Calculated properties

CoFe3La2Ge4 in C222, No. 21 / PBEsol / average volume per atom: 16.6 Å³/atom
Mg6SiO8 in Fm-3m, No. 225 / r2SCAN / net magnetization: 0.00 μ_B/atom
CuLuO3 in Pnma, No. 62 / r2SCAN+U / signed distance to the hull of all other phases (positive above): 67 meV per atom
Cs8Ga7TcO20H4 in P1, No. 1 / r2SCAN+rVV10 / average volume per atom: 16.8 Å³/atom
SrCd2O3 in Immm / r2SCAN / calculated energy band gap: 1.20 eV
Fe2PdS4 in P21/c / r2SCAN+rVV10 / largest atomic magnetic moment: 3.31 Bohr magnetons / volume magnetization μ0M: 0.00 T / ferromagnetic stabilization energy relative to the lowest competing magnetic order: -493 meV per magnetic atom
Mn3CrTiHf in P63mc, No. 186 / PBEsol+DMFT at 600 K with a fixed double counting, paramagnetic / paramagnetic DMFT band gap: 0.0 eV / DFT+DMFT mass enhancement factor: 1.84 / γ_DMFT per f.u.: 42.3 mJ/(mol K²) / maximum DMFT instantaneous local moment √⟨m_z²⟩: 2.30 Bohr magnetons / largest long-lived local moment of the paramagnet along a single axis from dynamical mean-field theory: 0.95 Bohr magnetons
Mg3LaN3 in Pnma, No. 62, no spin / r2SCAN / average volume per atom: 14.4 Å³/atom